Calculated properties

| crystal | symmetry | case | method | result |
|---|---|---|---|---|
| rhombohedral PtNi3 | R-3m, No. 166 | +1.5% shear strain between [1-100] and [0001] | DFT-r2SCAN | electronic density of states near the Fermi level (within about 0.2 eV) 0.918 states/eV per atom; average electron speed at the Fermi level 3.723 10⁵ m/s; spin polarisation in the vicinity of the Fermi level -66.02 %; maximum local spin moment 0.898 Bohr magnetons; energy difference ΔE with respect to the unstrained lattice 0.800 meV atom⁻¹; τ 1.406 GPa |
| TiMo | Imma | - | DFT-r2SCAN | electronic density of states near the Fermi level (within about 0.2 eV) 1.170 states/eV per atom; average electron speed at the Fermi level 3.292 10⁵ m/s; orientationally averaged unscreened plasma frequency 5.111 eV; ρ0λ averaged over transport directions 7.714 10⁻¹⁶ Ω m² |
| tetragonal MgYSn2 | P4/mmm, No. 123 | +0.75% shear strain between [001] and [110] | DFT-HSE06 | electronic density of states near the Fermi level (within about 0.2 eV) 0.458 states/eV per atom; average electron speed at the Fermi level 6.911 10⁵ m/s; energy difference ΔE with respect to the unstrained lattice 0.131 meV atom⁻¹; τ 0.170 GPa |
| cubic CaZnGe | F-43m, No. 216 | - | DFT-PBEsol | electronic density of states near the Fermi level (within about 0.2 eV) 0.110 states/eV per atom; shear modulus (VRH average) 28.10 GPa; E_VRH 71.96 GPa; single-crystal elastic constant C11 102.2 GPa; single-crystal elastic constant C12 30.90 GPa; single-crystal elastic constant C44 23.94 GPa |
| trigonal WMoC | P-3m1, No. 164 | - | optB86b-vdW | electronic density of states near the Fermi level (within about 0.2 eV) 0.492 states/eV per atom |
| tetragonal MgHfZrAg | P4mm, No. 99 | - | r²SCAN+SOC | electronic density of states near the Fermi level (within about 0.2 eV) 0.399 states/eV per atom; average electron speed at the Fermi level 4.893 10⁵ m/s |
| orthorhombic ScZn2GaAl | Imm2, No. 44 | on the lattice of LaZn2GaAl | DFT-PBEsol | electronic density of states near the Fermi level (within about 0.2 eV) 0.312 states/eV per atom |
| Cd3HgO4 | Pm-3m | - | DFT (LDA) | electronic density of states near the Fermi level (within about 0.2 eV) 0.110 states/eV per atom |
| BaCaIrAgN | Imma | +0.5% biaxial strain in the (001) plane | HISS+SOC | electronic density of states near the Fermi level (within about 0.2 eV) 0.396 states/eV per atom; energy difference ΔE with respect to the unstrained lattice 0.673 meV atom⁻¹; direction-averaged in-plane stress σip (positive for tension) 1.007 GPa |
| hexagonal Ti4InMgC2 | P-6m2, No. 187 | - | DFT-HSE06 | electronic density of states near the Fermi level (within about 0.2 eV) 0.368 states/eV per atom |
| orthorhombic TiRhPdAg | Pmmm, No. 47 | on the lattice of ZrRhPdAg | DFT (LDA) | electronic density of states near the Fermi level (within about 0.2 eV) 0.406 states/eV per atom; average electron speed at the Fermi level 2.579 10⁵ m/s |
| trigonal HfPtSSe3 | P3m1, No. 156 | at 6 GPa | rVV10 | electronic density of states near the Fermi level (within about 0.2 eV) 0.176 states/eV per atom |